Calculated properties

ordered AgGe₀.₅Sn₀.₅ (P4/mmm, #123) by HSE (remark: doubtful) => average electron speed at the Fermi level 11.46 10⁵ m/s